DFT results

Mn2Co3Si [Cmmm] was studied in r2SCAN, where its theoretical density equals 7.81 g/cc, its E$_{compound}$ − E$_{competing}$ phases equals 58 meV per atom, its crystal binding energy relative to isolated atoms equals 4.55 eV per atom and its DOS at the Fermi level equals 0.41 per eV per atom.